## Al$_3$GaS$_4$ (space group I$\bar{4}$2m), at 2.5 GPa
rev-vdW-DF2 results
atomic volume: 19.7 A^3/atom

## SnZrSr$_2$O$_6$ (space group P4/mmm)
LDA results
density: 5.942 g/cm^3
average distance from each atom to its closest neighbor: 2.189 angstrom
cell length a: 4.077 angstrom
c: 8.087 angstrom
mean bond length between the Zr site and its 6 nearest neighbours: 2.041 angstrom

## SnGe$_3$S$_2$Se$_2$ (space group Pm), biaxially strained by +1.6% in the (001) plane
PBE0@PBE results
computed direct band gap: 2.127 eV

## MoW$_2$ (space group Cmme), biaxially strained by +3.6% in the (001) plane
r2SCAN results
cell length a: 3.282 angstrom
b-axis length: 4.654 angstrom
c: 13.01 angstrom
density: 15.49 g/cm^3
average distance from each atom to its closest neighbor: 2.717 angstrom
minimum first-shell distance around W: 2.715 angstrom

## CuPt-ordered GaInSb$_2$, biaxially strained by +2% in the (11$\bar{2}$0) plane
PBEsol results
DOS within ~0.2 eV of E$_F$: 0.035 states/eV per atom
strain energy E$_s$: 7.145 meV atom⁻¹
half-trace of the in-plane stress tensor (compression negative): 1.767 GPa

## BiV$_3$Li$_2$O$_8$ (space group C2/c)
PBE+U results
atomic volume: 12.7 A^3/atom

## marcasite iron disulfide (space group Pnnm), biaxially strained by -2% in the (001) plane
r2SCAN results
computed direct band gap: 1.715 eV

## SnSrS$_3$ (space group R3m), at 4.5 GPa
rev-vdW-DF2 results
atomic volume: 22.5 A^3/atom

## Ni$_2$TaTiSi$_4$ (space group P2/m)
PBE results
atomic volume: 13.7 A^3/atom

## In2CuCl3 (space group P-3m1)
PET-OMat-S (machine-learned potential) results
remark: doubtful: it relaxed to a cell whose proportions differ from the given one's by over 8%
lowest optical phonon frequency at Γ (imaginary shown as negative): -64.39 cm-1

## TiZrPtS$_6$, two-dimensional (2D) nanosheet, +0.75% in-plane biaxial strain
GFN1-xTB (tight binding) results
remark: doubtful
electron effective mass: 3.57 m₀

## NaH$_2$N (space group I$\bar{4}$), at 2 GPa
optB88-vdW results
remark: doubtful
hole eff. mass (directional harmonic avg.): 4.677 m₀

## CaMg4La (space group F-43m)
MACE-MPA-0 (machine-learned potential) results
incompressibility: 31 GPa

## Sn$_2$ZnMgO$_6$ (space group R3), biaxially strained by +3% in the (11$\bar{2}$0) plane
SevenNet-0 (machine-learned potential) results
strain energy E$_s$: 13.41 meV atom⁻¹
half-trace of the in-plane stress tensor (compression negative): 5.716 GPa

## Al$_2$GaSb$_3$ (space group P3m1)
GW (G0W0@PBE) results
computed band gap: 1.01 eV

## TiZrSe$_2$Te$_2$, two-dimensional (2D) nanosheet, +1.5% in-plane biaxial strain
r2SCAN results
mean in-plane stress (σ$_{xx}$ + σ$_{yy}$)/2 (negative in compression): 1.026 N/m